Calculated properties

Formula & Symmetry & Theory & Remark & Result \\
\hline
SnZnO2 & P2_1/m, no. 11 & DFT (LDA) & doubtful & theoretical lowest direct bandgap 1.579 eV \\
Mg4Zn3O7 & R3m, no. 160 & DFT (r2SCAN) & - & length of lattice vector a 2.993 Å; lattice parameter c 51.26 Å; volumetric mass density 5.076 g/cm^3; average nearest-neighbour interatomic distance 2.108 Å; shortest center-to-vertex distance in the O coordination polyhedron 2.092 Å; largest O–ligand distance in the first coordination shell 2.140 Å \\